TiSi2(001) (C54, bare) vs. SiO2 (amorphous, 4.1 OH/nm²), initial uptake of HfCl4 after the inhibitor 3-hexyne (100 Pa; a layer with a one-molecule gap in each cell wherever it stays), precursor pressure of 10 Pa
functional: transition-state theory on optB88-vdW//r2SCAN+rVV10 (no better than guessing on published processes)
remark: r2SCAN+rVV10 missed its lab check on sticking probabilities; first steps on ideal surfaces, not a film's selectivity; one patch of a glass that a learned potential made; the slab has a lower form; this approach missed its lab check on selectivity; uptake on TiSi2(001) may be too high
base-10 logarithm of the TiSi2(001)-to-SiO2 uptake rate ratio at 150 °C: 0.0
base-10 logarithm of the TiSi2(001)-to-SiO2 uptake rate ratio at 250 °C: 0.0
base-10 logarithm of the TiSi2(001)-to-SiO2 uptake rate ratio at 350 °C: 0.1